DFT results

NbCoZnAl4 (P4/mmm), no spin | r²SCAN | bulk elastic modulus: 136 GPa
Rh₂Si (Pnma) | GGA-PBE | bulk elastic modulus: 225 GPa